DFT results

Mo3Ga2 [P4/mbm] was studied in PET-OMat-S (machine-learned potential), where its enthalpy of formation equals 0.07 eV/atom. Within r2SCAN+D3(BJ), Hf₂Se₄SnTe₂ [C2/m] is found to have an enthalpy of formation of -0.96 eV/atom. MnS₆V₂ [C2/m] was studied in PET-OMat-S (machine-learned potential) (remark: doubtful: it includes the strain energy of another functional's geometry), where its enthalpy of formation equals -0.74 eV/atom. Within LDA, NiO2 [I41/amd] (remark: doubtful: it includes the strain energy of another functional's geometry) is found to have an enthalpy of formation of -0.81 eV/atom.